Computed values

When Al3As2GaInP3 (Cm) is calculated with DFT (PBEsol), the ΔEf is -0.4 eV/atom. When Sn on the Nb site (SnNb) in Nb2O5 (P-1) (site fraction 1/8) is calculated with HISS, the calculated largest Eg near the Fermi energy is 3.676 eV, the calculated HOMO-LUMO gap is 3.676 eV, the cell spin magnetic moment is 1 Bohr magnetons and the highest spin moment of any atom is 0.863 Bohr magnetons. When undoped Nb2O5 (U3O8 type) is measured, the band gap is 3.3 eV.